{"formula": "Na6Ga5As5O3", "sg": "R3m", "xc": "r2SCAN meta-GGA", "formation energy [eV atom⁻¹]": -1.0}
{"formula": "CsFe4S4I", "sg": "Cmmm", "xc": "r2SCAN meta-GGA", "theoretical density [g/cc]": 3.93, "E_coh [eV atom⁻¹]": 4.02}
{"formula": "ScNi2BeZn2", "sg": "P6/mmm", "xc": "r2SCAN meta-GGA", "bulk modulus K [GPa]": 129}
{"formula": "LiBC3", "sg": "Pmm2", "xc": "HSE06 hybrid DFT", "calculated E_gap [eV]": 0.0}
{"formula": "LaTeI", "sg": "P21/c", "xc": "HSE06 hybrid DFT", "calculated E_gap [eV]": 2.3}
{"formula": "Sc3Ir5B2", "sg": "P4/mbm", "xc": "r2SCAN meta-GGA", "formation energy [eV atom⁻¹]": -1.0}
{"formula": "HfNbV4", "sg": "F-43m", "xc": "DFT (PBE)", "mean atomic volume [Å3/atom]": 16}
{"formula": "spinel Co2TiO4", "sg": "Fd-3m", "xc": "r2SCAN+U+rVV10", "formation energy [eV atom⁻¹]": -2.1, "experimental value": "formation enthalpy = -1447 kJ/mol (298 K)"}